{"formula": "NbOS", "case": "freestanding sheet, 2L, θ = 180°, O-over-hollow registry", "xc": "PBE+D3(BJ)", "N(E) within ~0.2 eV of EF [states/eV per atom]": 1.197, "interlayer binding energy of the bilayer [J/m2]": 0.455}
{"formula": "GaSb", "case": "sheet, two layers, turned 180°, Sb over Sb", "xc": "DFT-r2SCAN", "N(E) within ~0.2 eV of EF [states/eV per atom]": 0.390}
{"formula": "tin telluride (SnTe2)", "case": "freestanding sheet", "xc": "PBE+D3", "remark": "doubtful", "N(E) within ~0.2 eV of EF [states/eV per atom]": 0.458}
{"formula": "VTeSe", "case": "freestanding sheet, two monolayers stacked with a 180° twist, selenium above vanadium", "xc": "DFT-PBE", "remark": "doubtful", "N(E) within ~0.2 eV of EF [states/eV per atom]": 0.354, "spin polarisation of the electronic states near the Fermi level [%]": -23.75}
{"formula": "CdSiSeTe2", "case": "freestanding sheet, 180°-twisted bilayer, Te-on-Te stacking", "xc": "DFT (LDA)", "remark": "doubtful", "N(E) within ~0.2 eV of EF [states/eV per atom]": 0.379}
{"formula": "CoTe2", "case": "sheet, two layers, parallel, Te over Te", "xc": "DFT-PBEsol", "N(E) within ~0.2 eV of EF [states/eV per atom]": 0.731}
{"formula": "tantalum sulfide (TaS2)", "case": "freestanding sheet, 180°-twisted bilayer, S-on-S stacking", "xc": "DFT (LDA)", "N(E) within ~0.2 eV of EF [states/eV per atom]": 0.709}
{"formula": "iron bromide (FeBr2)", "case": "freestanding sheet, bilayer, parallel stacking, Br over Br", "xc": "DFT-PBE", "N(E) within ~0.2 eV of EF [states/eV per atom]": 0.861, "spin polarisation of the electronic states near the Fermi level [%]": -100, "maximum local spin moment [Bohr magnetons]": 3.384}